Calculated properties

[DFT-PBEsol] CrFeSi [F-43m, cubic]: Hill-averaged shear modulus GH = 99.68 GPa, VRH Young's modulus = 260.6 GPa, C11 = 358.1 GPa, C12 = 158.7 GPa, C44 = 99.67 GPa, Poisson's ratio νH in the Hill approximation = 0.307